DFT results

At the HSE06 hybrid DFT level, Cs4K2SbAs [P-6m2] shows a computed energy band gap of 0.72 eV.
As measured, LaCrO3 (orthorhombic, Pnma) has an optical gap of 3.4 eV (optical measurement). According to HSE06 hybrid DFT, LaCrO3 [Pm-3m] has a computed energy band gap of 3.48 eV.
According to r2SCAN meta-GGA, niobium oxyphosphate [Pnma] has a computed energy band gap of 3.71 eV.
Experiment gives SrAl12O19 (magnetoplumbite, P63/mmc) a band gap of 7.6 eV (approximate). According to HSE06 hybrid DFT, strontium hexaaluminate [P6_3mc] has a computed energy band gap of 6.54 eV.